Simulation summary

1. ditantalum silicide [I4/mcm], (100) biaxial strain, ε = +2%: DFT-r2SCAN (remark: without LO-TO splitting) top zone-centre optical mode 414 cm^-1
2. NbWMoNi [F-43m]: MACE-MPA-0 (machine-learned potential) (remark: without LO-TO splitting) top zone-centre optical mode 185 cm^-1